Crystal	Case	Functional	Remark	Work function (WF) of the surface with the adsorbed species [eV]
clean RuAl(110) surface	reacted EtSH (split into C2H5S (on Ru) and H (on Ru)), adsorbate coverage of 1.00 per nm²	r2SCAN on r2SCAN+rVV10 geometries	other products may be lower	4.27
bare Mo(110)	intact adsorbed HfBr4, coverage 0.89 per nm²	r2SCAN on r2SCAN+rVV10 geometries	partly dissociated, with a bond stretched by over 18%	4.09